We ran DD-PBE0 on HSE06 geometries on an Al vacancy adjacent to N on the O site in alpha-Al2O3 (charge -1, spin 1/2, about C1 symmetry, nucleus: O with 3 Al at 1.76 to 1.83 Å, 2.76 Å from the atom with the most spin) and found that its isotropic hyperfine interaction with the oxygen-17 nucleus is -2.78 MHz, its ¹⁷O axial hyperfine parameter b with A∥ = a + 2b is -1.91 MHz, its e²qQ/h for ¹⁷O is 3.12 MHz and its atomic spin population (Voronoi partitioning) is 0.010 electrons.
When an O vacancy adjacent to Sn on the Si site in α-quartz SiO2 (charge +1, spin 1/2, about C1 symmetry, nucleus: O with 1 Si at 1.60 Å and 1 Sn at 1.95 Å, 1.95 Å from the atom with the most spin) is calculated with DD-PBE0 on HSE06 geometries (remark: this charge is never the stable one), the isotropic hyperfine interaction with the oxygen-17 nucleus is -28.9 MHz, the ¹⁷O axial hyperfine parameter b with A∥ = a + 2b is -20.6 MHz, the e²qQ/h for ¹⁷O is -5.44 MHz and the atomic spin population (Voronoi partitioning) is 0.111 electrons.